Within r²SCAN+rVV10, monoclinic V6O13 [C2/m] is found to have a total magnetic moment per atom of 0.2 μB per atom.